Calculated properties

Q: What does SevenNet-l3i5 (machine-learned potential) give for MoSi2-type OsAl2 (-0.5% (110) biaxial strain)?
A: The energy relative to the unstrained cell is 0.671 meV/atom and the mean in-plane stress, positive in tension is -1.554 GPa.

Q: What does PET-MAD-S 1.6 (machine-learned potential) give for AlB2-type TiB2 in P6/mmm (-4.5% biaxial strain in the (0001) plane)?
A: The energy relative to the unstrained cell is 66.97 meV/atom and the mean in-plane stress, positive in tension is -28.60 GPa.

Task: estimate the PET-OMat-S (machine-learned potential) result for rock-salt SrO in Fm-3m (-3% biaxial strain in the (001) plane).
Answer: energy relative to the unstrained cell 20.18 meV/atom and mean in-plane stress, positive in tension -6.612 GPa

Q: What does MS2 give for GaBAs2 in P-4m2 (+2% biaxial strain in the (001) plane)?
A: The energy relative to the unstrained cell is 9.605 meV/atom and the mean in-plane stress, positive in tension is 4.287 GPa.